First-principles data

binary-encounter-Bethe (BEB) theory on G0W0 levels//ωB97X-D3(BJ) gives gaseous Ta(NtBu)F (name: (tert-butylimido)fluorotantalum) (remark: not checked against measurements; spin-contaminated) a peak total electron-impact ionization cross section of 20.5 Å² and an electron energy at the peak of the ionization cross section of 72 eV.
HSE06 ΔSCF on r2SCAN+rVV10 geometries gives a surface Hf atom (bonded to 6 O, and to N of the adsorbate; 1.9 Å below the adsorbate-free surface's top heavy atom) beside reacted Hf(NMe2)4 (split into C6H19HfN3 (with H from the slab, on Hf and O) and C2H7N (with H from the slab, with no bond to the surface)) on hydroxylated monoclinic HfO2(-111), with 2.3 terminal OH, 2.3 bridging OH and 2.3 H2O per nm² (coverage 0.76 per nm²) (remark: its lab check passed, but had no case like this; its calibration, in a metal, may not carry over; other products may be lower; less sure for a transition metal in a compound) a core-level Hf 4f7/2 binding energy (from the vacuum level of the adsorbate-free surface, calibrated to one measured line) of 20.77 eV.